First-principles data

* GaAlSe₃ in C2/m, No. 12: DFT (PBE) mean distance from the Se site to its first shell of neighbours 2.538 Å
* K₂Hg₃Ge₂Se₈ in C2, No. 5: DFT (PBE) mean distance from the Se site to its first shell of neighbours 2.471 Å
* BiSbSe₃ in C2, No. 5: DFT (PBE) mean distance from the Se site to its first shell of neighbours 2.797 Å
* Ge₂BiSbSe₅ in Cm, No. 8: DFT (PBEsol) mean distance from the Se site to its first shell of neighbours 2.849 Å
* Cu₂P₂Se₇ in C2/m, No. 12: DFT (PBEsol) mean distance from the Se site to its first shell of neighbours 2.309 Å
* SnSi₂Se₆ in C2, No. 5: DFT (PBE) mean distance from the Se site to its first shell of neighbours 2.317 Å
* Cu₂PbZrSe₄ in Pm, No. 6: DFT (PBEsol) mean distance from the Se site to its first shell of neighbours 2.529 Å
* Ba₂LaAg₅Se₆ in C2/m, No. 12: DFT (PBEsol) mean distance from the Se site to its first shell of neighbours 2.802 Å
* Sb₂Se₃ (antimony triselenide) in C2/m, No. 12: PBE+D3(BJ) mean distance from the Se site to its first shell of neighbours 2.858 Å
* LiCSe₂ in P2₁/c, No. 14: DFT (PBEsol) mean distance from the Se site to its first shell of neighbours 1.921 Å
* Lu₄O₃Se₃ in Cm, No. 8: DFT (PBE) mean distance from the Se site to its first shell of neighbours 2.877 Å
* BeCd₄Zn₃Se₈ in Pm, No. 6: DFT (LDA) mean distance from the Se site to its first shell of neighbours 2.475 Å
* SnGeSiSe₆ in Cc, No. 9: DFT (r2SCAN) mean distance from the Se site to its first shell of neighbours 2.329 Å
* MgTiSe₃ in Cm, No. 8: DFT (r2SCAN) mean distance from the Se site to its first shell of neighbours 2.738 Å